First-principles data

Formula  Symmetry  Theory  Remark  Result
CuFe$_{2}$Pd$_{4}$Pt  Cmmm  AM05  -  net spin moment 1.0 μB/atom
AgAlTi$_{2}$  P4/mmm  r2SCAN  doubtful: a missing or small moment may come from starting with too little spin, or none  lowest optical-branch frequency at the BZ center (negative for an imaginary mode) 158.3 cm-1